Simulation summary

rhombohedral Sr₃PuO₆ [No. 148] by r²SCAN => basal-plane hole effective mass 16 m₀, hole eff. mass (c direction) 17 m₀
monoclinic Cs₂La₂CeS₆ [No. 12] by r²SCAN+rVV10 => hole eff. mass (16° from a) 1.5 m₀, m_h* (∥ b) 1.7 m₀, hole effective mass at 16° from the c* axis 6.2 m₀